{"compound": "CaCo4Sn6(001) surface", "space_group": "I-42m, #121", "system": "9.3 Å film", "method": "r²SCAN", "vacuum work function [eV]": 4.7}